Relaxed structures from a DFT study of the reaction H2O* → OH* + H* on Mo(110) precovered with 8.9 Cl per nm²

They can include metastable forms and reference structures, such as a clean host or a free molecule. Learned potentials proposed many of the starting structures, and made any amorphous part.

A slab (Cl10Mo64), relaxed in rev-vdW-DF2 with the first 32 atoms held:
74
Lattice="10.9074 0 0 -3.6358 10.2836 0 0 0 22.5" pbc="T T F"
Mo 0 0 6
Mo 2.727 0 6
Mo 5.454 0 6
Mo 8.181 0 6
Mo -0.909 2.571 6
Mo 1.818 2.571 6
Mo 4.545 2.571 6
Mo 7.272 2.571 6
Mo -1.818 5.142 6
Mo 0.909 5.142 6
Mo 3.636 5.142 6
Mo 6.363 5.142 6
Mo -2.727 7.713 6
Mo 0 7.713 6
Mo 2.727 7.713 6
Mo 5.454 7.713 6
Mo 0.909 1.285 8.226
Mo 3.636 1.285 8.226
Mo 6.363 1.285 8.226
Mo 9.089 1.285 8.226
Mo 0 3.856 8.226
Mo 2.727 3.856 8.226
Mo 5.454 3.856 8.226
Mo 8.181 3.856 8.226
Mo -0.909 6.427 8.226
Mo 1.818 6.427 8.226
Mo 4.545 6.427 8.226
Mo 7.272 6.427 8.226
Mo -1.818 8.998 8.226
Mo 0.909 8.998 8.226
Mo 3.636 8.998 8.226
Mo 6.363 8.998 8.226
Mo 2.706 0.009 10.395
Mo 1.817 2.591 10.387
Mo 4.546 2.564 10.433
Mo 3.639 5.14 10.376
Mo 5.433 7.701 10.394
Mo 7.268 10.28 10.422
Mo -0.898 2.565 10.494
Mo 7.289 2.562 10.541
Mo -1.801 5.127 10.549
Mo 6.364 5.138 10.451
Mo 0.911 5.152 10.48
Mo -2.727 7.732 10.457
Mo -0.009 7.713 10.503
Mo 2.73 7.712 10.466
Mo 1.847 10.266 10.523
Mo 4.554 10.276 10.503
Mo 1.059 1.346 12.528
Mo 2.735 3.885 12.496
Mo 4.505 6.433 12.519
Mo 6.234 8.88 12.531
Mo 3.678 1.268 12.62
Mo 6.365 1.285 12.636
Mo -0.927 6.455 12.649
Mo 0.775 9.082 12.587
Mo 5.384 3.882 12.683
Mo 8.179 3.855 12.656
Mo 1.876 6.393 12.667
Mo 7.281 6.41 12.669
Mo -1.847 9.014 12.672
Mo 9.201 1.254 12.753
Mo 0.048 3.826 12.846
Mo 3.621 8.928 12.882
Cl 10.9 0.012 14.396
Cl 1.745 2.812 14.545
Cl 7.603 0.457 14.623
Cl 4.946 2.134 14.577
Cl 6.785 4.802 14.564
Cl 0.404 5.627 14.592
Cl -2.152 7.451 14.62
Cl 5.078 7.708 14.603
Cl 1.863 8.363 14.638
Cl 9.408 3.012 14.661
